Computed values

[PBE] Fe6Si2P in P-62m: lead of parallel spins over the best other order = 79 meV per magnetic atom
[r2SCAN+U] Ni2O3 in R-3c, No. 167: lead of parallel spins over the best other order = 36 meV per magnetic atom